First-principles data

- HfZrGe2O8 (space group I-4m2), Sb substituting for Ge (site 1 of 2), 1 in 6: DFT-LDA (remark: doubtful) total spin moment ms of the cell 0.029 μB, highest spin moment of any atom 0.005 μB
- rhombohedral Zn2HfSnO6 (space group #146), Ag replacing Zn (site 1 of 2), with 25% silver: PW91 total spin moment ms of the cell 1 μB, highest spin moment of any atom 0.343 μB
- Mo2STe3 (space group P3m1), neutral S vacancy, 24-atom cell: PBEsol0 (remark: doubtful) total spin moment ms of the cell 0.500 μB, highest spin moment of any atom 0.243 μB
- B1 AlN, C replacing N, with 3.7% carbon: DFT (r2SCAN) (remark: doubtful) total spin moment ms of the cell 1 μB, highest spin moment of any atom 0.275 μB